When tetragonal FeAcSrO4 [I4mm, no. 107] (two-up, one-down spin sequence) is calculated with DFT-PBEsol, the mean distance to the nearest neighbour is 2.152 Å.
When triclinic PdCo3Fe [P-1, no. 2] (P-1 chemical order, 62% hetero-pairs) is calculated with MACE-MPA-0 (machine-learned potential), the volume is 12 Å³ per atom.
We ran HSEsol on A15 RuCr3 and found that its volume is 12 Å³ per atom.
We ran PET-OMAD-S+D3(BJ) (machine-learned potential) on monoclinic C2H6Zn [P21/c, no. 14] and found that its volume is 9 Å³ per atom.
We ran DFT (r2SCAN) on hexagonal LiAu5 [P-62m, no. 189] and found that its formation energy is -0.2 eV per atom.
When tetragonal cesium tin tribromide is calculated with hybrid DFT (HSE06), the calculated smallest direct gap is 1.138 eV.
When rhombohedral GaCuSTe [R3m, no. 160] is calculated with rev-vdW-DF2, the lowest optical phonon at the zone centre (negative if imaginary) is -50.18 cm⁻¹.
We ran PET-MAD-S 1.6 (machine-learned potential) on tetragonal copper(I) tetrabromoaluminate [I-4, no. 82] and found that its bulk modulus is 12 GPa.
When tetragonal PtIrRh6 [P4/mmm, no. 123] is calculated with hybrid DFT (HSE06) (remark: doubtful: it includes the strain energy of another functional's geometry), the formation energy is 0.0 eV per atom.
When BaFeCoP2 [F222] is calculated with PBEsol+DMFT, the largest lasting moment of a d shell in the paramagnet is 0.188 μB, the largest instantaneous moment of a d shell is 1.713 μB and the mass enhancement of the quasiparticles is 1.244.
We ran DFT-PBEsol on CuCoSnS4 [Imma] and found that its shear modulus (Hill average) is 48.47 GPa, its Young's modulus (Hill average) is 124.9 GPa, its Poisson's ratio (Hill average) is 0.289, its longitudinal speed of sound in a polycrystal is 5.684 km/s and its transverse speed of sound in a polycrystal is 3.097 km/s.
We ran v2-sregTM on trigonal WNbCr2N4 [P3m1, no. 156] and found that its calculated band gap is 0.0 eV.
When triclinic C18H16N4O2 [P-1, no. 2] (under 2 GPa) is calculated with GLLB-SC (remark: doubtful), the electron effective mass is 8.00 electron masses.
We ran DFT-PBEsol on hexagonal PdLaP [P63/mmc, no. 194] and found that its formation energy is -1.3 eV per atom.
When triclinic C20H16 [P-1, no. 2] (under 1.5 GPa) is calculated with rVV10 (remark: doubtful: the cell isn't fully relaxed), the electron effective mass is 3.55 electron masses.
We ran DFT-PBEsol on Rb2TlRuF6 [Fm-3m] and found that its volume is 19 Å³ per atom.
When AgGaSO [Pc] (P1 order with 50% unlike pairs) is calculated with TASK, the median energy of the optical transitions is 7.644 eV.
When monoclinic WNiSe4 [P2/c, no. 13] (under uniaxial strain of +0.75% in the [100] direction) is calculated with HISS, the density of states within about 0.4 eV of the Fermi level is 0.453 states/eV per atom.
When Ag3AuCd2Ge2S4Se4 [C2] is calculated with hybrid DFT (HSE06), the calculated band gap is 1.5 eV.
When trigonal ZnPtPdTe6 [P312, no. 149] is calculated with MACE-MPA-0 (machine-learned potential), the elastic constant C44 is 11.26 GPa, the Poisson's ratio (Hill average) is 0.355, the longitudinal speed of sound in a polycrystal is 2.934 km/s, the transverse speed of sound in a polycrystal is 1.392 km/s and the elastic Debye temperature is 157.4 K.
We ran BEEF-vdW on TaZnTl2 [P4/mmm] and found that its formation energy is 0.7 eV per atom.
We ran DFT-PBEsol on Cu2SnBi [P-3m1] (P-3m1 order with 25% unlike pairs) and found that its calculated band gap is 0.0 eV.
We ran DFT (r2SCAN) on orthorhombic TlCs2As [Amm2, no. 38] and found that its hole mass (harmonic mean over directions) is 2.365 m_e.
When Fe7Co2 [P-3m1] (+1.5% biaxial strain in the (0001) plane, other dimensions held) is calculated with DFT-PBEsol, the magnetic moment is 2.3 μB per atom.